compound, system, method, remark, result
amorphous InGaZnO4, "O atom (bonded to 2 Ga and 1 Zn; 3.04 Å from the defect) at an O vacancy holding two H (charge +2; as one H on metal and a hydroxyl; the missing O was bonded to 3 In and 1 Zn; nearest metals In at 2.0 Å, In at 2.3 Å, In at 2.4 Å, Zn at 2.4 Å and Zn at 3.0 Å)", r²SCAN, "not checked against measurements; a learned potential made the glass; without the cell's charged background, about 0.2 eV higher per unit of positive charge; with the core hole its sign may differ", "O 1s binding energy shift without final-state effects, relative to the O average in the defect-free film 0.01 eV; change in the atom's initial-state O 1s binding energy on introducing the defect 0.16 eV"
reaction MoH2Cp2* → MoH2(cyclo[CCHCHCHCH])(Cp)* + H* on Si-terminated Mo5Si3(110), -, rev-vdW-DF2, the saddle has no imaginary mode on a rigid slab, C-H bond length in the transition state (breaking bond) 1.30 Å; net charge on the adsorbate at the saddle point (Bader partitioning) -0.36 e; ZPE correction to the forward barrier -0.15 eV